Compound & System & Theory & Shortest Co–Co bond length [angstrom] & Largest bonded Co–Co distance [angstrom] & Substrate–adsorbate bond distance d(Co–F) [angstrom] \\
\hline
adsorbate-free Co(0001) & surface Co atom (bonded to 9 Co, and to F of the adsorbate; 0.1 Å above the adsorbate-free surface's top heavy atom; one of 3 alike) beside adsorbed atomic F, at a coverage of 1.19/nm² & r2SCAN+rVV10 & 2.42 & 2.56 & 2.02 \\